- interfacial Mg at coincident Ru(0001)/3C-SiC(111) (Si-terminated), most stable site, solute coverage 1 atom per 0.76 nm², 4:3 coincidence cell, 30° rotation, SiC strained 1.4% and 1.4%: r2SCAN (remark: an idealized interface, with no sites tried inside the SiC) r_min(Mg–C) measured from the solute 2.55 angstrom, r_min(Mg–Ru) measured from the solute 2.69 angstrom, r_min(Mg–Si) measured from the solute 2.76 angstrom, Q_Bader(Mg solute) 1.62 e, Voronoi atomic volume of segregated Mg 14.9 Å³